Computed values

- Sc4CdZnO8 (F-43m), neutral scandium vacancy defect (Vac_Sc), periodic cell with 28 atoms: AM05+U net μ_spin per cell 3.002 μB, largest local spin magnetic moment μ_spin 0.442 μB
- Sc3BPb (R-3m), magnesium-for-lead substitution (Mg_Pb), 1-in-7 replacement: GGA-PBEsol (remark: doubtful) net μ_spin per cell 0.443 μB, largest local spin magnetic moment μ_spin 0.016 μB
- LiVF6 (C2/m), oxygen-for-fluorine substitution (O_F) (site 2 of 2), 4.17% O-doped: GGA-PBEsol net μ_spin per cell 1 μB, largest local spin magnetic moment μ_spin 0.783 μB
- pyrite-type PdSe2, chromium-for-palladium substitution (Cr_Pd), 1-in-8 replacement: HSE net μ_spin per cell 2.082 μB, largest local spin magnetic moment μ_spin 3.304 μB
- FeNi2GeO6 (R3), antimony-for-germanium substitution (Sb_Ge), 1-in-4 replacement: HSE net μ_spin per cell 33 μB, largest local spin magnetic moment μ_spin 4.143 μB
- Hf5MnSb2 (C2/c), neutral hafnium vacancy defect (Vac_Hf) (15-fold site), periodic cell with 32 atoms: GGA-PBEsol (remark: doubtful) net μ_spin per cell 2.136 μB
- scheelite-type BaMoO4 (I4_1/a), ruthenium-for-molybdenum substitution (Ru_Mo), 1-in-8 replacement: HLE17 net μ_spin per cell 2 μB, largest local spin magnetic moment μ_spin 1.074 μB
- Rb2VF4 (I4/mmm), Ba substituting for Rb, 1 in 8: HSE (remark: doubtful) net μ_spin per cell 0.000 μB, largest local spin magnetic moment μ_spin 2.446 μB
- B-Nb2O5 (C2/c), Zn substituting for Nb, 1 in 8: r²SCAN net μ_spin per cell 3 μB, largest local spin magnetic moment μ_spin 1.221 μB
- cubic SrTiO3 (Pm-3m), As substituting for Ti, 1 in 8: r2SCAN+D3(BJ)-ATM (remark: doubtful) net μ_spin per cell 0.333 μB, largest local spin magnetic moment μ_spin 0.062 μB
- elpasolite-type K2LiFeF6, neutral iron vacancy defect (Vac_Fe), periodic cell with 40 atoms: TASK net μ_spin per cell 12 μB, largest local spin magnetic moment μ_spin 3.719 μB
- Zn2HfO4 (Imma), neutral Zn vacancy (4-fold site), 28-atom cell: DFT-LDA (remark: doubtful: the moment doesn't fit the electron count, so bands are partly filled on this k-mesh) net μ_spin per cell 1.51 μB, largest local spin magnetic moment μ_spin 0.404 μB
- Ba4PtO6 (R-3c), iron-for-platinum substitution (Fe_Pt), 1-in-4 replacement: GGA-PBEsol net μ_spin per cell 4 μB, largest local spin magnetic moment μ_spin 3.083 μB
- Sc2CdSe4 (I4_1/amd), titanium-for-scandium substitution (Ti_Sc), 1-in-8 replacement: r²SCAN (remark: doubtful) net μ_spin per cell 1 μB
- Sr2ScO3F (P4/nmm), neutral F vacancy, 28-atom cell: GGA-PBEsol net μ_spin per cell 1 μB, largest local spin magnetic moment μ_spin 0.033 μB
- KReO4 (C2/c), strontium-for-potassium substitution (Sr_K), 1-in-4 replacement: GGA-PBEsol (remark: doubtful: the moment doesn't fit the electron count, so bands are partly filled on this k-mesh) net μ_spin per cell 0.720 μB, largest local spin magnetic moment μ_spin 0.087 μB
- MgScAlO4 (Imma), neutral interstitial fluorine atom (F_i), periodic cell with 28 atoms: MS2 net μ_spin per cell 1 μB, largest local spin magnetic moment μ_spin 0.439 μB
- RbLi2YCl6 (R-3), neutral chlorine vacancy defect (Vac_Cl), periodic cell with 40 atoms: r2SCAN+D3(BJ)-ATM net μ_spin per cell 1 μB, largest local spin magnetic moment μ_spin 0.162 μB
- Ba2MnO3 (C2/c), rubidium-for-barium substitution (Rb_Ba) (site 2 of 2), 1-in-8 replacement: r²SCAN (remark: not the ground state) net μ_spin per cell 19 μB, largest local spin magnetic moment μ_spin 3.927 μB
- Sb2Se2Te (R-3m), iron-for-antimony substitution (Fe_Sb), 1-in-14 replacement: DFT-LDA net μ_spin per cell 4.994 μB, largest local spin magnetic moment μ_spin 3.256 μB
- Li2FeBr4 (Cmmm), neutral bromine vacancy defect (Vac_Br) (4-fold site), periodic cell with 28 atoms: GGA-PBEsol net μ_spin per cell 15 μB, largest local spin magnetic moment μ_spin 3.361 μB
- tetragonal perovskite KMnF3 (I4/mcm), gold-for-manganese substitution (Au_Mn), 1-in-8 replacement: r²SCAN net μ_spin per cell 4 μB, largest local spin magnetic moment μ_spin 4.384 μB
- Cd2OS (I-42d), phosphorus-for-sulfur substitution (P_S), 25% P-doped: WC net μ_spin per cell 0.910 μB, largest local spin magnetic moment μ_spin 0.433 μB
- Pb2Bi2S3Po2 (P-3m1), neutral lead antisite on the sulfur site (Pb_S) (next to 3 Bi and 3 Pb), periodic cell with 36 atoms: DFT-LDA (remark: doubtful: the moment doesn't fit the electron count, so bands are partly filled on this k-mesh) net μ_spin per cell 0.788 μB, largest local spin magnetic moment μ_spin 0.255 μB
- ScTlIn2Cl6 (R3), magnesium-for-thallium substitution (Mg_Tl), 1-in-4 replacement: HLE17 net μ_spin per cell 0.996 μB, largest local spin magnetic moment μ_spin 0.197 μB
- Ca6ZrSe8 (Fm-3m), neutral selenium vacancy defect (Vac_Se) (6-fold site), periodic cell with 30 atoms: GGA-PBEsol (remark: doubtful) net μ_spin per cell 0.100 μB, largest local spin magnetic moment μ_spin 0.031 μB
- alpha-BiSeO3Cl, neutral interstitial fluorine atom (F_i), periodic cell with 24 atoms: GGA-PBEsol net μ_spin per cell 1 μB, largest local spin magnetic moment μ_spin 0.133 μB
- α-V2O5, ruthenium-for-vanadium substitution (Ru_V), 1-in-8 replacement: r2SCAN+D3(BJ) net μ_spin per cell 1 μB, largest local spin magnetic moment μ_spin 0.408 μB
- SnSi2N4 (Cc), neutral tin vacancy defect (Vac_Sn), periodic cell with 28 atoms: PBEsol+SOC net μ_spin per cell 3.999 μB, largest local spin magnetic moment μ_spin 0.550 μB, largest magnitude of the atomic orbital moment μ_L 0.003 μB
- PbB2Se4 (I422), bismuth-for-selenium substitution (Bi_Se), 1-in-16 replacement: TASK net μ_spin per cell 0.996 μB, largest local spin magnetic moment μ_spin 0.353 μB
- Ga3Al4BN8 (Cm), neutral boron self-interstitial (B_i), periodic cell with 48 atoms: DFT-LDA net μ_spin per cell 1 μB, largest local spin magnetic moment μ_spin 0.611 μB
- MgTe (F-43m), bismuth-for-magnesium substitution (Bi_Mg), 1-in-16 replacement: SCAN+rVV10 net μ_spin per cell 1 μB, largest local spin magnetic moment μ_spin 0.237 μB